{"compound": "ZnScCrO₄ (zinc scandium chromium oxide)", "space_group": "#74", "system": "at 600 kelvin", "method": "r2SCAN+U", "third-order force as a percentage of the second-order force for classical thermal displacements": 23, "percentage contribution of four-phonon processes to the scattering of heat-carrying phonons": 10, "off-diagonal contribution to lattice thermal conductivity in percent": 5}
{"compound": "Cs₂SiP₂", "space_group": "#72", "system": "electron carriers", "method": "r2SCAN+SOC", "Seebeck coefficient at 300 K and a carrier concentration of 1e+18 cm⁻³ [uV/K]": -615, "Seebeck coefficient at 300 K and a carrier concentration of 1e+19 cm⁻³ [uV/K]": -417, "Seebeck coefficient at 300 K and a carrier concentration of 1e+20 cm⁻³ [uV/K]": -226, "Seebeck coefficient at 300 K and a carrier concentration of 1e+21 cm⁻³ [uV/K]": -77}
{"compound": "Ba₂V₂O₇ (barium vanadium oxide)", "space_group": "#2", "system": "hole carriers", "method": "r2SCAN+SOC", "remark": "The holes are so heavy that they may hop rather than move in bands, which the calculation assumes", "Seebeck coefficient at 600 K and a carrier concentration of 1e+18 cm⁻³ [uV/K]": 783, "Seebeck coefficient at 600 K and a carrier concentration of 1e+19 cm⁻³ [uV/K]": 585, "Seebeck coefficient at 600 K and a carrier concentration of 1e+20 cm⁻³ [uV/K]": 386, "Seebeck coefficient at 600 K and a carrier concentration of 1e+21 cm⁻³ [uV/K]": 188}
{"compound": "Y3AgSiS7", "space_group": "P63", "system": "at 300 K", "method": "DFT-r2SCAN", "grain-interior phonon thermal conductivity parallel to a at 100 nm grain size [W m-1 K-1]": 0.99, "κ_L along b in a single 100 nm grain [W m-1 K-1]": 0.99, "phonon thermal conductivity in the c direction inside one 100 nm grain [W m-1 K-1]": 2.3}